{"compound": "LiTcO2F4", "space_group": "P-421m", "method": "r²SCAN+rVV10", "net magnetization [μB/atom]": 0.00}
{"compound": "rhombohedral perovskite BiAlO3", "method": "vdW-DF-cx", "net magnetization [μB/atom]": 0.00}
{"compound": "nitrate of soda (NaNO3)", "space_group": "P-62c", "method": "r²SCAN", "net magnetization [μB/atom]": 0.00}
{"compound": "(H3O)2SnCl6", "space_group": "P321", "method": "r²SCAN+rVV10", "net magnetization [μB/atom]": 0.00}
{"compound": "Na2ZnTe2", "space_group": "C2/m", "method": "r²SCAN+rVV10", "net magnetization [μB/atom]": 0.00}
{"compound": "Th2O2NF", "space_group": "R3m", "method": "HSE06", "net magnetization [μB/atom]": 0.00}
{"compound": "CsScCl3", "space_group": "P63/mmc", "method": "PBEsol", "net magnetization [μB/atom]": 0.00}
{"compound": "Ba4Cd2SbAs3", "space_group": "Cm", "method": "r²SCAN+rVV10", "net magnetization [μB/atom]": 0.00}